AgAuInPd (I-4m2), -2.4% (100) biaxial strain by HISS → atomic volume 17.2 Å³/atom
AgScTe2 (R3m) by DFT-r2SCAN → ΔE_f -0.94 eV/atom
Sn2Sr (I41/amd) by DFT-HSE06 (remark: doubtful: it includes the strain energy of another functional's geometry) → ΔE_f -0.42 eV/atom
Ga4V2Zr (I4/mmm) by SG4 → electronic DOS in a window of about ±0.2 eV centered on the Fermi energy 0.356 states/eV per atom
Ga2GeS (R-3m) by r²SCAN+SOC → atomic volume 18.3 Å³/atom
Na3In2GaO6 (P-31m), +2% uniaxial strain along [0001], other dimensions held by DFT-PBEsol → wavenumber of the lowest-lying optical phonon at the Brillouin zone centre (negative if imaginary) 71.44 1/cm, one-third of the trace of the high-frequency dielectric tensor 3.855, directionally averaged long-wavelength refractive index 1.964, signed birefringence (n_ε − n_ω) -0.221
GaNi2Sc3 (P4/mmm) by DFT-r2SCAN → unit-cell parameter a 3.184 Å, unit-cell edge length c 9.850 Å, mass density 5.354 g/cc, mean NN distance 2.745 Å
ordered Cd0.2Hg0.6Zn0.2Te (Imm2), pressure: 2 GPa by Stillinger-Weber (force field) (remark: without LO-TO splitting) → highest phonon wavenumber at q = 0 (without LO–TO splitting) 266 1/cm
chalcopyrite zinc germanium phosphide, +1% (110) biaxial strain by HSEsol+SOC → theoretical smallest valence-to-conduction band gap at the same k-point 1.944 eV, strain energy per atom 2.349 meV per atom, mean in-plane stress σ_∥ (positive = tensile) 1.898 GPa; vs measured: unstrained ZnGeP2 (chalcopyrite, I-42d): smallest direct gap = 2.37 eV (298 K)
ordered CaCd0.5Zn0.5TeSe (Pmm2) by DFT-r2SCAN → wavenumber of the lowest-lying optical phonon at the Brillouin zone centre (negative if imaginary) 29.46 1/cm, one-third of the trace of the high-frequency dielectric tensor 5.288, directionally averaged long-wavelength refractive index 2.300
CrTa5 (C2/m), under uniaxial strain of +2% in the [001] direction by DFT-r2SCAN → wavenumber of the lowest-lying optical phonon at the Brillouin zone centre (negative if imaginary) 98.16 1/cm
Co3NbNiRh (R3m) by PET-OMat-S (machine-learned potential) → ΔE_f -0.16 eV/atom
ordered In0.2Al0.8P0.2As0.8 (Cm) by DFT-HSE06 → ΔE_f -0.58 eV/atom
Ag2Cl6NaSc (R3), +0.75% (0001) biaxial strain by r²SCAN+D3(BJ)-ATM → one-third of the trace of the high-frequency dielectric tensor 3.412, directionally averaged long-wavelength refractive index 1.847, signed birefringence (n_ε − n_ω) -0.047
Ni2In3 (P-3m1), +2% biaxial strain in the (11-20) plane by PET-OMAD-S (machine-learned potential) → wavenumber of the lowest-lying optical phonon at the Brillouin zone centre (negative if imaginary) 99.97 1/cm
magnesium metagermanate (MgGeO3) (P21/m), (001) plane strained biaxially by +3.6%, remaining dimensions unchanged by SevenNet-0+D3(BJ) (machine-learned potential) → strain energy per atom 24.19 meV per atom, mean in-plane stress σ_∥ (positive = tensile) 8.325 GPa